Simulation summary

unsupported 6-cation-layer (100) slab cleaved from ferroelectric o-ZrO2 (Pca21), 1×2 surface cell, polar axis c, bare, 1 Ta and 1 N replacing Zr and O respectively per 51 Å² cell, dopants one cation layer beneath the surface by one-shot HSE06 on r²SCAN+rVV10 orbitals and geometries (remark: not checked against measurements; the doped film is only metastable) -> dissolution energy of monoclinic TaON in the host, releasing monoclinic ZrO2 0.359 eV per Ta